Calculations on tetragonal AgCuIn (I4mm) (-4.5% equibiaxial strain in (100)) with PET-MAD-S 1.6 (machine-learned potential) yield a ΔE vs. the undeformed cell of 6.655 meV/atom and an avg. in-plane stress (+ = tension) of -1.252 GPa.
Calculations on ZnTe (F-43m) (+1.2% uniaxial strain along [110]) with r²SCAN yield a ΔE vs. the undeformed cell of 0.788 meV/atom and a uniaxial stress (tension positive) of 0.784 GPa.